crystal  system  functional  remark  singlet–triplet splitting ΔEST (singlet minus triplet, no ZPE) [eV]
gaseous MnCp(CO)(PH3)  name: carbonyl(cyclopentadienyl)(phosphine)manganese  ωB97M-V//ωB97X-D3(BJ)  the singlet is spin-contaminated, so the true gap may differ much; a ground state's spin is unsure  0.35